Within HSE06 with r²SCAN's spin-orbit shift, SnSe2 on WTeSe is found to have a computed lower sheet's gap of 1.493 eV and a computed upper sheet's gap of 1.452 eV.
PtSSe on PtSe2 was studied in HSE06 with r²SCAN's spin-orbit shift, where its computed lower sheet's gap equals 1.741 eV and its computed upper sheet's gap equals 2.111 eV.
Within HSE06 with r²SCAN's spin-orbit shift, a MoS2/ZrNBr heterobilayer is found to have a computed lower sheet's gap of 2.579 eV and a computed upper sheet's gap of 2.074 eV.
Within HSE06 with r²SCAN's spin-orbit shift, a MoxW1−xTe2 (x = 0.25)/WSeS heterobilayer is found to have a computed lower sheet's gap of 1.904 eV and a computed upper sheet's gap of 1.223 eV.
PtS2 on MoO3 was studied in HSE06 with r²SCAN's spin-orbit shift (remark: unreliable, as it has next to no gap), where its computed lower sheet's gap equals 3.037 eV and its computed upper sheet's gap equals 2.621 eV.
a ZrSSe/PdSe2 heterobilayer was studied in HSE06 with r²SCAN's spin-orbit shift, where its computed lower sheet's gap equals 2.252 eV and its computed upper sheet's gap equals 1.376 eV.
a HfS3/MoSTe heterobilayer was studied in HSE06 with r²SCAN's spin-orbit shift (remark: unreliable, as it has next to no gap), where its computed lower sheet's gap equals 1.490 eV and its computed upper sheet's gap equals 1.937 eV.
a PtSSe/WS2 heterobilayer was studied in HSE06 with r²SCAN's spin-orbit shift, where its computed lower sheet's gap equals 2.044 eV and its computed upper sheet's gap equals 2.111 eV.